ZnV2O4 [R3m, #160], neutral Va_O (site 4 of 4), 28-atom host supercell | DFT (r2SCAN) | average outward displacement of the defect's nearest neighbors: -0.164 Å | maximum host-atom displacement: 0.711 Å
HfZrBr4Cl2 [C2] | r2SCAN+D3(BJ) | cell volume per atom: 29.2 Å³/atom